DFT results

When a neutral Al-on-Nb antisite defect in niobium molybdenum aluminum carbide (NbMoAlC) in P6$_3$mc (32-atom cell, μ$_i$ = μ$_i$(pure element)) is calculated with r2SCAN+SOC (remark: doubtful: it includes the strain energy of another functional's geometry), the defect formation energy is 1.5 eV.
We ran PBEsol on a neutral Sn-on-Ge antisite defect (site 2 of 2) in ordered Sn$_{0.5}$Ge$_{2.5}$N$_4$ in I$\bar{4}$ (28-atom cell, μ$_i$ = μ$_i$(pure element)) and found that its defect formation energy is 0.5 eV.
We ran r2SCAN+D3(BJ)-ATM on the neutral Ba vacancy in barium magnesium aluminum silicide (BaMgAl$_2$Si) in Imm2 (25-atom cell, μ$_i$ = μ$_i$(pure element)) and found that its defect formation energy is 3.0 eV.
When the neutral Sn vacancy (site 1 of 2) in cadmium tin selenide (CdSnSe$_2$) in P$\bar{1}$ (24-atom cell, μ$_i$ = μ$_i$(pure element)) is calculated with rMS-RPBEl (remark: doubtful: it includes the strain energy of another functional's geometry), the defect formation energy is 0.5 eV.
When the neutral Ca vacancy in intermetallic CaNi$_3$Al$_2$ in P6/mmm (36-atom cell, μ$_i$ = μ$_i$(pure element)) is calculated with HSE06 (remark: doubtful: it includes the strain energy of another functional's geometry), the defect formation energy is 2.1 eV.
We ran HSE06 on the neutral Sc vacancy (5-fold site) in intermetallic Sc$_3$Pd$_2$ in R$\bar{3}$ (30-atom supercell, Sc-rich conditions) (remark: doubtful: it includes the strain energy of another functional's geometry) and found that its defect formation energy is 2.3 eV.
When the neutral Se vacancy (site 5 of 5) in Hf$_2$TaSSe$_5$ in P3m1 (36-atom cell, μ$_i$ = μ$_i$(pure element)) is calculated with SevenNet-0 (machine-learned potential) (remark: doubtful: it includes the strain energy of another functional's geometry), the defect formation energy is 2.8 eV.
When neutral O in an interstitial position in Ga$_5$AlAs$_5$Sb in Pm (24-atom cell, μ$_i$ = μ$_i$(pure element)) is calculated with SevenNet-0 (machine-learned potential), the defect formation energy is -1.3 eV.
We ran PET-MAD-S 1.6 (machine-learned potential) on a neutral Ru-on-Ga antisite defect (next to 3 Ru and 6 Sc) in intermetallic ScRuGa in P$\bar{6}$2m (27-atom cell, μ$_i$ = μ$_i$(pure element)) and found that its defect formation energy is 1.9 eV.
When neutral interstitial C in Ta$_2$Nb$_3$C$_2$N$_3$ in P3m1 (40-atom cell, μ$_i$ = μ$_i$(pure element)) is calculated with optB88-vdW (remark: doubtful: it includes the strain energy of another functional's geometry), the defect formation energy is 1.3 eV.
When the neutral Al vacancy (3-fold site) in In$_3$Al$_2$N$_3$As$_2$ in Cm (30-atom cell, μ$_i$ = μ$_i$(pure element)) is calculated with OFR2 (remark: doubtful: it includes the strain energy of another functional's geometry), the defect formation energy is 4.6 eV.
We ran r2SCAN on a neutral Al-on-Ga antisite defect in Zr$_2$Pd$_2$Cu$_2$GaAl in P$\bar{4}$m2 (32-atom cell, μ$_i$ = μ$_i$(pure element)) and found that its defect formation energy is -0.3 eV.
We ran r2SCAN on the neutral Ru vacancy in intermetallic ScNbRuRh in F$\bar{4}$3m (32-atom cell, μ$_i$ = μ$_i$(pure element)) and found that its defect formation energy is 1.6 eV.
We ran HSE06 on a neutral O interstitial in V3Zn2N in P4132 (24-atom cell, from the pure elements) (remark: doubtful: it includes the strain energy of another functional's geometry) and found that its defect formation energy is 0.0 eV.
We ran PBEsol on the neutral Ti vacancy (10-fold site) in intermetallic Ti$_2$PdCu$_2$ in P4/nmm (40-atom cell, μ$_i$ = μ$_i$(pure element)) (remark: doubtful) and found that its defect formation energy is 2.7 eV.
When the neutral Ca vacancy in barium calcium silver sulfide (Ba$_2$CaAg$_2$S$_4$) in C2/m (36-atom cell, μ$_i$ = μ$_i$(pure element)) is calculated with HSE06 (remark: doubtful: it includes the strain energy of another functional's geometry), the defect formation energy is 6.9 eV.